Simulation summary

mBEEF predicts that a neutral Zn-on-Ag antisite (14-fold site) in RhAg3Zn4 (space group P4/mmm) (32-atom cell, from the pure elements) (remark: doubtful: it includes the strain energy of another functional's geometry) has an energy of formation of 0.1 eV.